At the rev-vdW-DF2 level, N₂H₄(ads) → NH₂NH(ads) + H(ads) on Rh(111) at a CH₂CHCH₂ precoverage of 3.0 nm⁻² (A = 1.01 nm²) (remark: this method missed its lab check on clean surfaces' barriers; any barrier to entering the layer is left out) shows an energy of the activated complex relative to the reactant in the gas phase of -0.36 eV.